Calculated properties

Ba3Ge2Te6 in I4/mmm, Ba_{i}[0] defect, 33-atom simulation cell, with respect to the elemental phases by MS-B86bl (remark: doubtful: it includes the strain energy of another functional's geometry) → formation energy -1.6 eV
ScHf2TaC4 in P2/m, V_{Hf}[0] defect (site 1 of 2), 32-atom simulation cell, with respect to the elemental phases by OFR2 (remark: doubtful: it includes the strain energy of another functional's geometry) → formation energy 8.8 eV
Y2IrPt3Al4 in P-4m2, V_{Al}[0] defect (site 2 of 3), 40-atom simulation cell, with respect to the elemental phases by PET-OMAD-S (machine-learned potential) → formation energy 2.4 eV
CuGaCl2I2 in P1, V_{Cu}[0] defect, 36-atom simulation cell, with respect to the elemental phases by HSE06 (remark: doubtful: it includes the strain energy of another functional's geometry) → formation energy 1.6 eV
Ti4C2AsSe in P-6m2, V_{Ti}[0] defect (site 2 of 2), 32-atom simulation cell, with respect to the elemental phases by r2SCAN → formation energy 5.1 eV
HfZrTi2As2 in I4mm, As_{Zr}[0] defect, 30-atom simulation cell, with respect to the elemental phases by SOGGA11 (remark: doubtful: it includes the strain energy of another functional's geometry) → formation energy 3.5 eV
MgLaSn in I4/mmm, neutral La vacancy, 30-atom cell, from the pure elements by SevenNet-l3i5 (machine-learned potential) → formation energy 2.3 eV
Sr2AuIn3 in Cm, V_{Au}[0] defect, 24-atom simulation cell, with respect to the elemental phases by r2SCAN+D3(BJ)-ATM → formation energy 1.8 eV
La2CuZnSi2 in P-6m2, V_{Si}[0] defect (next to 3 Zn), 24-atom simulation cell, with respect to the elemental phases by HSE06 (remark: doubtful: it includes the strain energy of another functional's geometry) → formation energy 2.5 eV
TiMo2NbS8 in Imm2, O_{i}[0] defect, 24-atom simulation cell, with respect to the elemental phases by GAM (remark: doubtful: it includes the strain energy of another functional's geometry) → formation energy -0.2 eV
RbCrSe2 in R3m, V_{Se}[0] defect (site 1 of 2), 28-atom simulation cell, with respect to the elemental phases by HSE06 (remark: doubtful: it includes the strain energy of another functional's geometry) → formation energy 2.7 eV
TiVO4 in Pnc2, Vac_{O}[0] defect (next to 1 Ti and 2 V), 24-atom simulation cell, with respect to the elemental phases by HSE06 (remark: doubtful: it includes the strain energy of another functional's geometry) → formation energy 3.4 eV
CsLaIn2Br6 in R3, Li_{i}[0] defect, 40-atom simulation cell, with respect to the elemental phases by optPBE-vdW (remark: doubtful: it includes the strain energy of another functional's geometry) → formation energy -0.2 eV
YSc4CuS8 in R3m, V_{Sc}[0] defect (4-fold site), 28-atom simulation cell, with respect to the elemental phases by HSE06 (remark: doubtful: it includes the strain energy of another functional's geometry) → formation energy 8.9 eV
Zr3Pd4P4 in Immm, neutral P interstitial, 33-atom cell, from the pure elements by PET-OMat-S (machine-learned potential) (remark: doubtful: the cell, or its vacuum, may be too small for this result) → formation energy 1.1 eV
Ba2CaYTe4 in P2/m, neutral Ca-on-Y antisite, 32-atom cell, from the pure elements by MACE-MPA-0 (machine-learned potential) → formation energy -0.8 eV